Simulation summary

Within r²SCAN, Cu8Ge3 (C2/m) is found to have a modulus of rigidity of 40.0 GPa, a modulus of elasticity in tension of 109 GPa, a Poisson ratio of 0.37, a density of 8.72 g/cm3, a K of 136 GPa and a universal elastic anisotropy (A_U) of 0.53.